First-principles data

[WC] YLuB2 [P-1] (remark: doubtful: it includes the strain energy of another functional's geometry): enthalpy of mixing ΔH_mix from the Cmcm end members YB and LuB = 6.056 meV atom⁻¹